DFT results

DD-PBE0 on HSE06 geometries run on wurtzite aluminium nitride [No. 186], Be-Ti pair (Be_Al–Ti_Al), charge -1, spin 1/2, about Cs symmetry, nucleus: Al with 4 N at 1.88 to 1.90 Å, 2.94 Å from the atom with the most spin, mean of 2 alike (remark: the sign means little, as η is near 1) finished: quadrupole coupling constant C_Q(²⁷Al) = -2.49 MHz